Computed values

Sn4NiPd in P4/mmm by MACE-MPA-0 (machine-learned potential) => bulk modulus 76 GPa
La2Cu8AlIn in Immm by SevenNet-0 (machine-learned potential) => bulk modulus 91 GPa